Calculated properties

[r2SCAN meta-GGA] La5Si3O13 (P63/m), (0001) surface, ending in La over 3 O, from the bulk band edges: IP = 2.2 eV
[HSE06 hybrid DFT] PbTiO₃ (PTO) (P2/c), (010) slab, terminated by Pb over 2 O and Ti, from the bulk band edges: IP = 5.7 eV [lab value: PbTiO3 (P4mm): ionisation energy 6.9 eV (valence band maximum relative to vacuum)]
[r2SCAN+rVV10] C₄H₆CdClN₃O₃S(102̄) surface (P1̄), terminated by H (out of O₂H) over 2 O (out of O₂H) and C, from the bulk band edges: IP = 7.5 eV
[HSE06 hybrid DFT] F₆MgRh(0001) surface (R3̄), terminated by Mg over 3 F, from the bulk band edges: IP = 11.4 eV
[HSE06 hybrid DFT] Bi4(P2Se6)3 (P-1), (001) surface, ending in Se over Se and 3 Se, from the bulk band edges: IP = 6.1 eV
[r2SCAN+U] Cs2MnV2O6Br2 (Cmm2), (010) surface, ending in O over Cs, from the bulk band edges: IP = 5.2 eV
[r2SCAN meta-GGA] O₈Sn₃Ti(010) surface (Immm), terminated by 2 O over TiSn₃O₄, from the bulk band edges: IP = 8.2 eV
[r2SCAN+rVV10] TeF₄ (tellurium tetrafluoride) (P2₁2₁2₁), (100) slab, terminated by F over F and TeF, from the bulk band edges: IP = 8.2 eV
[r2SCAN+rVV10] AsIn₄P₃(001) surface (Amm2), terminated by a half-occupied layer of In over 2 P, from the bulk band edges: IP = 4.9 eV
[HSE06 hybrid DFT] Cd₂O₁₄P₄Si(100) surface (C2/c), terminated by Cd over O, from the bulk band edges: IP = 8.3 eV
[HSE06 hybrid DFT] double perovskite La₂LiO₆Os(010) surface, terminated by O over O, from the bulk band edges: IP = 5.9 eV
[r2SCAN meta-GGA] CaO₂Zn(010) surface (Pna2₁), terminated by O over CaZn, O and CaZnO, from the bulk band edges: IP = 4.9 eV
[HSE06 hybrid DFT] BaTe₂ (barium ditelluride) (Pnma), (001) slab, terminated by Te over Te, from the bulk band edges: IP = 5.5 eV
[HSE06 hybrid DFT] Cu₂FeSe₄Si(001) surface (I4̄2m), terminated by a half-occupied layer of Cu over 2 Se, from the bulk band edges: IP = 5.4 eV
[r2SCAN meta-GGA] B₂Ba₄N₄O(100) surface (Cmce), terminated by Ba over BN₂, from the bulk band edges: IP = 3.1 eV
[r2SCAN+rVV10] CsP₇(100) surface (Pbcm), terminated by P over 2 P, from the bulk band edges: IP = 4.3 eV
[r2SCAN+U] CaVO3 (P-1), (010) surface, ending in O over Ca, from the bulk band edges: IP = 2.8 eV
[r2SCAN meta-GGA] Al₂Ba₅Er₂O₁₃Zr(0001) surface (P6₃/mmc), terminated by Al over 3 O, from the bulk band edges (remark: 4f levels left out): IP = 4.9 eV
[HSE06 hybrid DFT] Cl₄MgNa₂(010) surface (Pbam), terminated by Cl over Na, from the bulk band edges: IP = 7.8 eV
[r2SCAN meta-GGA] Cu2InGaS4 (I-4), (110) surface, ending in S over CuGa, from the bulk band edges: IP = 5.3 eV
[r2SCAN+U] MnAl2O4 spinel (Fd-3m), (110) surface, ending in half a plane of Al over O, from the bulk band edges: IP = 5.7 eV
[r2SCAN+U] BaMnFeF7 (P21/c), (010) surface, ending in F over F and Mn, from the bulk band edges: IP = 6.9 eV
[HSE06 hybrid DFT] K₂Na(CO₃)(HCO₃)·2H₂O(011) surface (Pnma), terminated by OH over H, from the bulk band edges: IP = 5.9 eV
[r2SCAN meta-GGA] BaGeF₆ (barium hexafluorogermanate) (R3̄), (112̄0) slab, terminated by F over F and F, from the bulk band edges: IP = 9.7 eV